Calculated properties

r2SCAN predicts that a Zn atom (bonded to 4 O and 1 H; to 4 O without the defect; 1.84 Å from the defect) at an O vacancy holding one H (charge -1; as H on metal; the missing O was bonded to 2 Ga and 2 Zn; nearest metals Zn at 1.3 Å, Zn at 1.6 Å, Ga at 2.3 Å, In at 2.8 Å and Ga at 3.2 Å) in amorphous InGaZnO4 (cooled at 3 K/ps) (remark: not checked against measurements; a learned potential made the glass; it may ionize in a larger cell; metals trap two of the electrons, and in HSE06 such forms are almost never as stable as charge +1; without the cell's charged background, about 0.2 eV higher per unit of positive charge; with the core hole its sign may differ) has an initial-state contribution to the Zn 1s binding energy shift from the average over Zn atoms in the defect-free film of -0.02 eV and a defect-induced initial-state shift in the Zn 1s binding energy of the same atom of 0.04 eV.